PBE0-D3(BJ)//ωB97X-D3(BJ) predicts that the process e⁻ + HNO3 → NO2 + OH⁻ (dissociative attachment, gas phase) (parent molecule: nitric acid) (remark: not checked against measurements) has a thermochemical onset at 0 K of 0.50 eV. ωB97M-V//ωB97X-D3(BJ) predicts that dissociative electron attachment to gas-phase SnH2(C2H4) yielding SnH(C2H4)⁻ + H (remark: not checked against measurements) has a thermochemical onset at 0 K of 1.33 eV. CCSD(T)//ωB97X-D3(BJ) gives the gas-phase dissociative ionization e⁻ + Sn(OEt) → Sn + OEt⁺ (rearranged) + 2 e⁻ (remark: not checked against measurements; an atom's spin-orbit lowering may be too small) a thermochemical onset at 0 K of 9.50 eV. ωB97M-V//ωB97X-D3(BJ) predicts that the gas-phase ion-pair formation e⁻ + TiCpBr2 → TiCpBr⁺ + Br⁻ + e⁻ (remark: not checked against measurements) has a thermochemical onset at 0 K of 7.21 eV. PBE0-D3(BJ)//ωB97X-D3(BJ) gives the gas-phase dissociative electron attachment e⁻ + AuF3 → AuF2 + F⁻ (remark: not checked against measurements) a thermochemical onset at 0 K of -1.53 eV. ωB97M-V//ωB97X-D3(BJ) predicts that the gas-phase reaction e + SiH2ClI → SiH2Cl + I⁺ + 2e (remark: not checked against measurements) has a thermochemical onset at 0 K of 13.46 eV. ωB97M-V//ωB97X-D3(BJ) gives the dissociative attachment process e + SnCl2(C2H4) → Cl⁻ + SnCl(C2H4) in the gas phase (remark: not checked against measurements) a thermochemical onset at 0 K of 0.20 eV. B2GP-PLYP-D3(BJ)//ωB97X-D3(BJ) gives the gas-phase ion-pair formation e⁻ + ZrF4(SMe2) → ZrF3(SMe2)⁺ + F⁻ + e⁻ (remark: not checked against measurements) a thermochemical onset at 0 K of 9.18 eV. r²SCAN-D4//ωB97X-D3(BJ) predicts that the gas-phase dissociative ionization e⁻ + Zr(OMe)3(SMe) → Zr(OMe)2(SMe) + OCH3⁺ (rearranged) + 2 e⁻ (remark: not checked against measurements) has a thermochemical onset at 0 K of 12.13 eV. PBE0-D3(BJ)//ωB97X-D3(BJ) predicts that the gas-phase EI fragmentation FeO(OH) + e⁻ → [Fe(OH)]⁺ + O + 2e⁻ (remark: not checked against measurements; a ground state's spin is unsure) has a thermochemical onset at 0 K of 11.98 eV. CCSD(T)//ωB97X-D3(BJ) gives the gas-phase reaction e + WCl3Br → WCl2Br + Cl⁺ + 2e (remark: not checked against measurements) a thermochemical onset at 0 K of 16.66 eV. r²SCAN-D4//ωB97X-D3(BJ) gives the process e⁻ + InF(OH)2 → InF(OH) + OH⁻ (dissociative attachment, gas phase) (remark: not checked against measurements) a thermochemical onset at 0 K of 1.68 eV. r²SCAN-D4//ωB97X-D3(BJ) gives the gas-phase dissociative electron attachment e⁻ + Htriaz → (CH3)2CHNHNNC(CH3)2 + H⁻ (parent molecule: 1,3-diisopropyltriazene) (remark: not checked against measurements) a thermochemical onset at 0 K of 2.34 eV. r²SCAN-D4//ωB97X-D3(BJ) gives the gas-phase dissociative electron attachment e⁻ + BH2(NHtBu) → BH2 + NHtBu⁻ (remark: not checked against measurements) a thermochemical onset at 0 K of 4.91 eV. CCSD(T)//ωB97X-D3(BJ) gives the gas-phase EI fragmentation CF2BrI + e⁻ → [CF2I]⁺ + Br + 2e⁻ a thermochemical onset at 0 K of 10.74 eV. CCSD(T)//ωB97X-D3(BJ) predicts that the gas-phase dissociative ionization e⁻ + SiH(OMe)3 → Si(OMe)3⁺ + H + 2 e⁻ (remark: not checked against measurements) has a thermochemical onset at 0 K of 10.18 eV. B2GP-PLYP-D3(BJ)//ωB97X-D3(BJ) predicts that the gas-phase dissociative ionization e⁻ + Ti(OMe)4 → Ti(OMe)3 + OCH3⁺ (rearranged) + 2 e⁻ (remark: not checked against measurements) has a thermochemical onset at 0 K of 11.29 eV. CCSD(T)//ωB97X-D3(BJ) predicts that the gas-phase dissociative electron attachment e⁻ + Ge(O)Me → GeO⁻ + CH3 (remark: not checked against measurements) has a thermochemical onset at 0 K of 0.26 eV. PBE0-D3(BJ)//ωB97X-D3(BJ) gives the reaction LaF(g) + e⁻ → La⁺(g) + F⁻(g) + e⁻ (remark: not checked against measurements; an atom's spin-orbit lowering may be too small) a thermochemical onset at 0 K of 8.78 eV. PBE0-D3(BJ)//ωB97X-D3(BJ) gives the gas-phase EI fragmentation IF6 + e⁻ → [IF5]⁺ + F + 2e⁻ (remark: not checked against measurements) a thermochemical onset at 0 K of 13.64 eV. r²SCAN-D4//ωB97X-D3(BJ) predicts that the gas-phase dissociative electron attachment e⁻ + Al(EtCp)Me2 → Al(EtCp)Me + CH3⁻ (remark: not checked against measurements) has a thermochemical onset at 0 K of 3.15 eV. r²SCAN-D4//ωB97X-D3(BJ) gives the gas-phase dissociative electron attachment e⁻ + NbCl5(CO) → NbCl4(CO) + Cl⁻ (remark: not checked against measurements) a thermochemical onset at 0 K of -0.56 eV. PBE0-D3(BJ)//ωB97X-D3(BJ) predicts that the gas-phase dissociative electron attachment e⁻ + Al(allyl)Me2 → Al(allyl)Me + CH3⁻ (remark: not checked against measurements) has a thermochemical onset at 0 K of 3.28 eV. CCSD(T)//ωB97X-D3(BJ) predicts that the gas-phase dissociative electron attachment e⁻ + MeCpH → C6H7 (SMILES [CH2]C1=CC=CC1) + H⁻ (parent molecule: 1-methylcyclopentadiene) (remark: not checked against measurements) has a thermochemical onset at 0 K of 2.79 eV.